| Crystal | Symmetry | Method | Remark | Excess enthalpy over a mechanical mixture of Fmmm TlGaSeTe and Fmmm RbGaSeTe [meV per atom] |
|---|---|---|---|---|
| RbTlGa₂Se₂Te₂ | F222 | MACE-MPA-0 (machine-learned potential) | - | 2.882 |
| RbTl₃Ga₄Se₄Te₄ | C222 | LDA | doubtful: it includes the strain energy of another functional's geometry | 0.672 |